Calculations on an O atom (bonded to 2 In, 1 Ga and 1 Zn; 2.90 Å from the defect) at interstitial H (charge +1; as a hydroxyl; nearest metals Zn at 2.3 Å, Zn at 2.3 Å, Zn at 2.6 Å, Zn at 2.6 Å and In at 2.8 Å) in amorphous InGaZnO4 with r2SCAN (remark: not checked against measurements; a learned potential made the glass; without the cell's charged background, about 0.2 eV higher per unit of positive charge; with the core hole its sign may differ) yield an initial-state contribution to the O 1s binding energy shift from the average over O atoms in the defect-free film of 0.47 eV and an initial-state chemical shift of the O 1s XPS binding energy from the same atom's defect-free value of 0.15 eV.